| Crystal | Case | Theory | Remark | Result |
|---|---|---|---|---|
| bare W(110) | tetrakis(tert-butoxo)hafnium adsorbed on a full inhibitor layer of butanethiol (bound by BuSH → C4H9* + S* + ½ H2; 2.7 per nm²), 1.48 nm² cell | transition-state theory on r²SCAN+rVV10 | not checked against measurements; the inhibitors move aside, over an unknown barrier; with estimated vibrations | activation energy for molecular desorption from the Arrhenius equation at 250 °C 0.83 eV; log₁₀ of the Arrhenius prefactor for desorption of the intact molecule, in s⁻¹, at 250 °C 20.8; log10 of the rate coefficient for molecular desorption in s⁻¹ at 150 °C 10.9; log10 of the rate coefficient for molecular desorption in s⁻¹ at 250 °C 12.8 |
| bare Ru(0001) | tetrakis(tert-butoxo)hafnium adsorbed on a full inhibitor layer of bis(dimethylamino)dimethylsilane (bound by SiMe2(NMe2)2 → SiC6H17N2* + ½ H2; 1.9 per nm²), 1.57 nm² cell | transition-state theory on optB88-vdW//r²SCAN+rVV10 | not checked against measurements; with estimated vibrations | activation energy for molecular desorption from the Arrhenius equation at 250 °C 1.09 eV; log10 of the rate coefficient for molecular desorption in s⁻¹ at 150 °C 7.9; log10 of the rate coefficient for molecular desorption in s⁻¹ at 250 °C 10.4; log10 of the rate coefficient for molecular desorption in s⁻¹ at 350 °C 12.0 |
| amorphous Al2O3 film surface with an areal OH density of 7.2/nm² | methoxytrimethylsilane adsorbed, 1.11 nm² supercell | transition-state theory on optB88-vdW//r²SCAN+rVV10 | not checked against measurements; one patch of a glass that a learned potential made; the slab has a lower form | activation energy for molecular desorption from the Arrhenius equation at 250 °C 1.13 eV; log10 of the rate coefficient for molecular desorption in s⁻¹ at 150 °C 5.4; log10 of the rate coefficient for molecular desorption in s⁻¹ at 250 °C 8.0; log10 of the rate coefficient for molecular desorption in s⁻¹ at 350 °C 9.8; log10 of the rate coefficient for molecular desorption in s⁻¹ at 450 °C 11.0 |
| methylated amorphous SiO2 (a model of SiOCH), with 2.8 Si-CH3 and 1.4 OH per nm² | (dimethylamino)dimethyl(3,3,3-trifluoropropyl)silane adsorbed, 1.45 nm² cell | transition-state theory on r²SCAN+rVV10 | not checked against measurements; one patch of a glass that a learned potential made; the slab may have a lower form | activation energy for molecular desorption from the Arrhenius equation at 250 °C 0.84 eV; log₁₀ of the Arrhenius prefactor for desorption of the intact molecule, in s⁻¹, at 250 °C 18.8; log10 of the rate coefficient for molecular desorption in s⁻¹ at 150 °C 8.9; log10 of the rate coefficient for molecular desorption in s⁻¹ at 250 °C 10.8; log10 of the rate coefficient for molecular desorption in s⁻¹ at 350 °C 12.1; log10 of the rate coefficient for molecular desorption in s⁻¹ at 450 °C 13.0 |
| β-Si3N4(0001) with 6.0 OH/nm² and 6.0 NH/nm² | tricarbonyl(trimethylenemethane)ruthenium adsorbed on a full inhibitor layer of (dimethylamino)trimethylsilane (bound by SiMe3(NMe2) + H* → SiC3H9* + C2H7N; 2.0 per nm²), less one molecule per cell,, 1.50 nm² supercell | transition-state theory on optB88-vdW//r²SCAN+rVV10 | not checked against measurements; the slab has a lower form; with estimated vibrations | activation energy for molecular desorption from the Arrhenius equation at 250 °C 0.73 eV; log10 of the rate coefficient for molecular desorption in s⁻¹ at 150 °C 8.8; log10 of the rate coefficient for molecular desorption in s⁻¹ at 250 °C 10.5; log10 of the rate coefficient for molecular desorption in s⁻¹ at 350 °C 11.6 |
| bare (0001) face of cobalt | bis(ethylcyclopentadienyl)ruthenium adsorbed, 0.84 nm² supercell | transition-state theory on optB88-vdW//r²SCAN+rVV10 | not checked against measurements; a lower, reacted state exists; crowded by its periodic images | activation energy for molecular desorption from the Arrhenius equation at 250 °C 1.11 eV; log10 of the rate coefficient for molecular desorption in s⁻¹ at 150 °C 4.3; log10 of the rate coefficient for molecular desorption in s⁻¹ at 250 °C 6.9; log10 of the rate coefficient for molecular desorption in s⁻¹ at 350 °C 8.6; log10 of the rate coefficient for molecular desorption in s⁻¹ at 450 °C 9.8 |
| amorphous HfO2 film surface with an areal OH density of 6.7/nm² | (cyclopentadienyl)tris(dimethylamido)hafnium adsorbed on a full inhibitor layer of butanethiol (bound by BuSH + OH* → C4H9S* + H2O; 3.3 per nm²), 1.19 nm² supercell | transition-state theory on HSE06-D3(BJ)//r²SCAN+rVV10 | not checked against measurements; one patch of a glass that a learned potential made; with estimated vibrations | activation energy for molecular desorption from the Arrhenius equation at 250 °C 0.77 eV; log10 of the rate coefficient for molecular desorption in s⁻¹ at 150 °C 9.9; log10 of the rate coefficient for molecular desorption in s⁻¹ at 250 °C 11.7; log10 of the rate coefficient for molecular desorption in s⁻¹ at 350 °C 12.9 |
| AlN(0001) with 0.75 ML NH2 + 0.25 ML NH3 on the surface Al atoms | bis(cyclopentadienyl)dimethylhafnium adsorbed, 1.00 nm² supercell | transition-state theory on ωB97M-V//r²SCAN+rVV10 | not checked against measurements; the polar slab has an unscreened field | activation energy for molecular desorption from the Arrhenius equation at 250 °C 0.69 eV; log10 of the rate coefficient for molecular desorption in s⁻¹ at 150 °C 9.0; log10 of the rate coefficient for molecular desorption in s⁻¹ at 250 °C 10.6; log10 of the rate coefficient for molecular desorption in s⁻¹ at 350 °C 11.6; log10 of the rate coefficient for molecular desorption in s⁻¹ at 450 °C 12.4 |
| bare (110) face of molybdenum | bis(ethylcyclopentadienyl)ruthenium adsorbed, 1.12 nm² supercell | transition-state theory on r²SCAN+rVV10 | the adsorbed molecule has a nearly broken bond | activation energy for molecular desorption from the Arrhenius equation at 250 °C 3.59 eV; log₁₀ of the Arrhenius prefactor for desorption of the intact molecule, in s⁻¹, at 250 °C 18.8; log10 of the rate coefficient for molecular desorption in s⁻¹ at 150 °C -24.0; log10 of the rate coefficient for molecular desorption in s⁻¹ at 250 °C -15.8; log10 of the rate coefficient for molecular desorption in s⁻¹ at 350 °C -10.3; log10 of the rate coefficient for molecular desorption in s⁻¹ at 450 °C -6.3 |
| bare (111) face of copper | dichlorobis(cyclopentadienyl)hafnium adsorbed on a full inhibitor layer of acetylacetone (enol) (bound by Hacac → C5H7O2* + ½ H2; 2.7 per nm²), 1.48 nm² supercell | transition-state theory on rev-vdW-DF2//r²SCAN+rVV10 | not checked against measurements; the inhibitors move aside, over an unknown barrier; with estimated vibrations | activation energy for molecular desorption from the Arrhenius equation at 250 °C 0.55 eV; log10 of the rate coefficient for molecular desorption in s⁻¹ at 150 °C 11.0; log10 of the rate coefficient for molecular desorption in s⁻¹ at 250 °C 12.3 |
| hydroxylated m-ZrO2(-111) with 4.5 bridging OH/nm² | aniline adsorbed, 1.33 nm² supercell | transition-state theory on optB88-vdW//r²SCAN+rVV10 | not checked against measurements; includes a rearrangement of the surface | activation energy for molecular desorption from the Arrhenius equation at 250 °C 1.53 eV; log10 of the rate coefficient for molecular desorption in s⁻¹ at 150 °C -0.5; log10 of the rate coefficient for molecular desorption in s⁻¹ at 250 °C 3.0; log10 of the rate coefficient for molecular desorption in s⁻¹ at 350 °C 5.3; log10 of the rate coefficient for molecular desorption in s⁻¹ at 450 °C 7.0 |
| bare TiN(100) | MoO2Cl2 adsorbed on a full inhibitor layer of pyridine (bound by pyridine → C5H4N* + ½ H2; 4.5 per nm²), less one molecule per cell,, 1.78 nm² cell | transition-state theory on rev-vdW-DF2//r²SCAN+rVV10 | not checked against measurements; the adsorbed precursor is ionized, so this holds only at about one per cell; with estimated vibrations | activation energy for molecular desorption from the Arrhenius equation at 400 °C 0.85 eV; log10 of the rate coefficient for molecular desorption in s⁻¹ at 250 °C 8.2; log10 of the rate coefficient for molecular desorption in s⁻¹ at 400 °C 10.1; log10 of the rate coefficient for molecular desorption in s⁻¹ at 550 °C 11.2 |
| amorphous TiO2 film surface with an areal OH density of 4.1/nm² | bis(ethylcyclopentadienyl)ruthenium adsorbed on a full inhibitor layer of aniline (bound by aniline + OH* → C6H6N* + H2O; 2.7 per nm²), less one molecule per cell,, 1.46 nm² supercell | transition-state theory on r²SCAN+rVV10 | not checked against measurements; one patch of a glass that a learned potential made; with estimated vibrations | activation energy for molecular desorption from the Arrhenius equation at 250 °C 1.02 eV; log₁₀ of the Arrhenius prefactor for desorption of the intact molecule, in s⁻¹, at 250 °C 18.2; log10 of the rate coefficient for molecular desorption in s⁻¹ at 150 °C 6.0; log10 of the rate coefficient for molecular desorption in s⁻¹ at 250 °C 8.4; log10 of the rate coefficient for molecular desorption in s⁻¹ at 350 °C 10.0 |
| amorphous Ta2O5 film surface with an areal OH density of 4.7/nm² | MoCl5 adsorbed on a full inhibitor layer of acetylacetone (enol) (bound by Hacac + OH* → C5H7O2* + H2O; 3.1 per nm²), less one molecule per cell,, 1.27 nm² supercell | transition-state theory on optB88-vdW//r²SCAN+rVV10 | not checked against measurements; one patch of a glass that a learned potential made; the slab has a lower form; with estimated vibrations | activation energy for molecular desorption from the Arrhenius equation at 400 °C 1.52 eV; log10 of the rate coefficient for molecular desorption in s⁻¹ at 250 °C 2.6; log10 of the rate coefficient for molecular desorption in s⁻¹ at 400 °C 5.9; log10 of the rate coefficient for molecular desorption in s⁻¹ at 550 °C 8.0 |
| bare (111) face of iridium | (dimethylamino)trimethylsilane adsorbed, 1.02 nm² supercell | transition-state theory on optB88-vdW//r²SCAN+rVV10 | not checked against measurements | activation energy for molecular desorption from the Arrhenius equation at 250 °C 1.10 eV; log10 of the rate coefficient for molecular desorption in s⁻¹ at 150 °C 5.7; log10 of the rate coefficient for molecular desorption in s⁻¹ at 250 °C 8.2; log10 of the rate coefficient for molecular desorption in s⁻¹ at 350 °C 9.9; log10 of the rate coefficient for molecular desorption in s⁻¹ at 450 °C 11.1 |